[r2SCAN+U] monoclinic VCa₅O₆ (C2/m, #12): bulk modulus B0 = 125 GPa
[r2SCAN+rVV10] monoclinic HfLi₂O₃ (C2/c, #15): bulk modulus B0 = 120 GPa
[DFT (r2SCAN)] trigonal Ga₂Mg₂Se₅ (P3̄m1, #164): bulk modulus B0 = 29 GPa
[r2SCAN+rVV10] tetragonal ordered HgTe₀.₅S₀.₅ (I4̄2d, #122): bulk modulus B0 = 51 GPa
[DFT (r2SCAN)] hexagonal GaMg₆Ge₂ (P6̄2m, #189): bulk modulus B0 = 56 GPa
[DFT (r2SCAN)] trigonal MgLiKTe₂ (P3m1, #156): bulk modulus B0 = 24 GPa
[DFT (r2SCAN)] orthorhombic Zn₂ScGe₂ (Cmcm, #63): bulk modulus B0 = 89 GPa
[DFT (r2SCAN)] orthorhombic Rh₄Ge (Cmmm, #65): bulk modulus B0 = 201 GPa
[DFT (r2SCAN)] monoclinic Au₅Pd₅Er₂ (C2/m, #12): bulk modulus B0 = 145 GPa
[r2SCAN+rVV10] hexagonal NbLa₃Sb₅ (P6₃/mcm, #193): bulk modulus B0 = 69 GPa
[r2SCAN+rVV10] CaPbSe2 (R-3m): bulk modulus B0 = 54 GPa
[DFT (r2SCAN)] Y3Rh5Ga2 (R-3m): bulk modulus B0 = 147 GPa